DFT results

| crystal | symmetry | method | volume [Å³ per atom] |
|---|---|---|---|
| trigonal Nb3Mn8Zn | P3m1 | GGA-PBEsol | 12.4 |
| PbHgSnS3 | P3m1 | MS0 | 23.9 |